DFT results

Compound; System; Theory; Electron affinity [eV]
tungsten molybdenum telluride W3MoTe8; sheet; PW91; 3.76